DFT results

formula	symmetry	case	theory	remark	result	observed
Y3Ge4	Cmcm	-	DFT (r2SCAN)	-	volume per atom 22.2 Å^3/atom	-
samarium(III) metaphosphate (SmP3O9)	No. 20	-	r2SCAN+rVV10	-	volume per atom 13.0 Å^3/atom	-
Ge2SiO6(011)	No. 72	-	r2SCAN+rVV10	-	electron affinity E_ea calculated with a semilocal XC functional 3.60 eV; VBM depth below vacuum (semi-local functional) 8.23 eV	-
IrPrTe(110)	No. 216	-	r2SCAN+rVV10	-	surface energy 0.98 J/m²	-
ordered Ba0.5Ca0.5Sn(011)	No. 31	-	DFT (r2SCAN)	-	surface energy 0.56 J/m²	-
SrWO4	P4/nbm	-	DFT (r2SCAN)	-	volumetric mass density 6.38 g/cm^3; formation energy ΔE_cp relative to the most competing phases 46 meV/atom; crystal binding energy relative to isolated atoms 6.37 eV atom⁻¹	SrWO4 (scheelite, I41/a): density 6.354 g/cm³
Sm9Si2As8	No. 166	-	DFT (r2SCAN)	-	elastic shear modulus 51 GPa; elastic modulus 126 GPa	-
Hf8N(120)	No. 58	-	DFT (r2SCAN)	-	surface energy 2.23 J/m²	-
ReNb35N18	No. 8	-	DFT (r2SCAN)	-	volumetric mass density 8.46 g/cm^3; formation energy ΔE_cp relative to the most competing phases 32 meV/atom; crystal binding energy relative to isolated atoms 6.92 eV atom⁻¹; electronic DOS g(E_F) 0.39 per eV per atom	-
Bi2Ti4O11	C2/c	-	DFT (r2SCAN)	-	elastic shear modulus 68 GPa; elastic modulus 172 GPa	-
hexagonal zirconium(II) oxide(21-30)	No. 189	-	DFT-PBEsol	-	surface energy 2.02 J/m²	-
Al3Fe3Si2(010)	No. 1	-	DFT (r2SCAN)	on the Al side of (010), N next to Al and Fe, H to Fe	energy barrier for NH3 dissociation from the molecularly adsorbed state (r²SCAN) 1.01 eV; NH3 dissociated-state energy with the fragments next to each other (r2SCAN meta-GGA) -1.27 eV; TS energy for NH3 bond scission calculated with the r2SCAN meta-GGA -0.03 eV	-
Cu2NaSi2	No. 139	-	DFT (r2SCAN)	-	bulk modulus B 87 GPa	-
Al2Te2Se	No. 9	Zn-for-Al substitution	the study of a defect (r2SCAN+rVV10, against HSE06's band edges, with one trapped carrier's self-interaction removed)	-	defect formation energy E_f (E_F at midgap, most favorable chemical potentials) 0.08 eV	-
rock salt scandium monophosphide(100)	No. 225	-	the study of adsorption in HSE06+D4 (starting from r2SCAN's structures)	-	adsorption energy ΔE_H calculated with HSE06+D4 0.66 eV; CO adsorption energy (HSE06+D4) -0.67 eV; E_ads(H) − E_ads(CO) (HSE06+D4) 1.32 eV	-
MnCo2As	Fm-3m	-	the study of a magnetic slab (r2SCAN)	-	increase in the most magnetic element's local moment at the surface 0.37 μB	-